Simulation summary

When a Be(In) center in VInO4-V (1 in every 4 substituted) is calculated with MS-PBEl (remark: doubtful: it includes the strain energy of another functional's geometry), the ΔE_sub is -0.2 eV.
When a Sb(Ge) center in monoclinic HfGe2SiO8 (space group C2/m, #12) (1 in every 4 substituted) is calculated with PBEsol, the ΔE_sub is 2.6 eV.
We ran PBEsol on a Si(Ge) center (5-fold site) in monoclinic Pd4La3Ge4 (space group C2/m, #12) (1 in every 12 substituted) and found that its ΔE_sub is -0.2 eV.
When an Y(Sc) center in tetragonal ScMgNO (space group P4/mmm, #123) (1 in every 8 substituted) is calculated with SCAN (remark: doubtful: it includes the strain energy of another functional's geometry), the ΔE_sub is 1.1 eV.
When an Ir(Pt) center in trigonal NiPtSr6 (space group P-31c, #163) (1 in every 4 substituted) is calculated with HSE06, the ΔE_sub is 1.6 eV.
When Bi substituting for In (next to 2 Sb and 4 Se) in In2SbSe (space group P4/mmm) (1 in 16) is calculated with r2SCAN (remark: doubtful), the ΔE_sub is 0.6 eV.
We ran MACE-MPA-0 (machine-learned potential) on a Cl(I) center (1-fold site) in rhombohedral Tl2AgI3 (space group R-3, #148) (1 in every 18 substituted) and found that its ΔE_sub is -0.5 eV.
When a P(O) center in rhombohedral WRb3O3F3 (space group R3, #146) (1 in every 9 substituted) is calculated with r2SCAN, the ΔE_sub is 5.5 eV.
When a Te(S) center (next to 2 Cu and 1 V) in orthorhombic VCu2RbS4 (space group Ama2, #40) (1 in every 16 substituted) is calculated with r2SCAN+D3(BJ), the ΔE_sub is 1.2 eV.
When a Cd(La) center (site 2 of 2) in alpha-W2La2O9 (1 in every 4 substituted) is calculated with WC (remark: doubtful: it includes the strain energy of another functional's geometry), the ΔE_sub is 9.0 eV.
We ran r2SCAN on P substituting for S (site 4 of 4) in CdZn5S4Te2 (space group P3m1) (1 in 16) and found that its ΔE_sub is 2.2 eV.
When a Zn(Al) center (9-fold site) in monoclinic Al3Cu2La3 (space group P2_1/m, #11) (1 in every 12 substituted) is calculated with PET-MAD-S 1.6 (machine-learned potential), the ΔE_sub is 0.1 eV.
We ran r2SCAN+SOC on a Cd(Li) center in tetragonal SnSrLi2Se4 (space group I-42m, #121) (1 in every 8 substituted) (remark: doubtful: it includes the strain energy of another functional's geometry) and found that its ΔE_sub is 2.6 eV.
When a Li(K) center in cubic HgKRbTe (space group F-43m, #216) (1 in every 8 substituted) is calculated with PET-OMat-S (machine-learned potential), the ΔE_sub is 0.6 eV.
We ran MS0 on a Se(As) center (next to 4 In) in rhombohedral AlIn3P3As (space group R3m, #160) (1 in every 6 substituted) (remark: doubtful: it includes the strain energy of another functional's geometry) and found that its ΔE_sub is 0.5 eV.
We ran rVV10 on a S(Te) center (site 3 of 3) in trigonal Zr2HfSe3Te3 (space group P3m1, #156) (1 in every 12 substituted) and found that its ΔE_sub is -1.3 eV.